Calculated properties

Formula	Space group	System	Theory	Remark	Energy relative to the P-6m2 order with 33% unlike pairs [meV/atom]
ZrNbGaC	P3m1	P3m1 order with 33% unlike pairs	SG4	doubtful: it includes the strain energy of another functional's geometry	-1.796